LaCsS6 (P4/nbm, No. 125), temperature: 300; Boltzmann equation in r2SCAN; direction-averaged lattice contribution to the thermal conductivity at 300 K from Boltzmann transport theory at the r2SCAN level: 0.76 W m-1 K-1
Pd2Tc3Li (P-6m2, No. 187); PBEsol; room-temperature resistivity: 24.6 micro-ohm cm